Calculated properties

TASK on r2SCAN geometries run on hexagonal GaN (P63mc) in which Hf substitutes for 1.39% of the Ga (dopant concentration 6.1×10²⁰ cm⁻³), without spin-orbit coupling, periodic arrangement of neutral dopant atoms, undoped bulk r2SCAN cell dimensions (remark: the same calculation in HSE06 missed its lab check) finished: c-axis electron conductivity mass of the pristine host under equivalent rigid-band n-type doping = 0.333 mₑ, basal-plane (⊥ c) electron conductivity mass of the pristine host under equivalent rigid-band n-type doping = 0.379 mₑ
RPBE//rev-vdW-DF2 run on reaction Ir(MeCp)(chd)* → Ir(cyclo[CH2CHCHCHCHCH])(MeCp)* + H* on Ir(211) precovered with 7.7 CO per nm², 1.82 nm² cell, chd: 1,3-cyclohexadiene (remark: the clean surface's value is doubtful; it binds differently on the clean surface) finished: transition-state energy relative to that on the clean surface, both referenced to the gas phase = 4.56 eV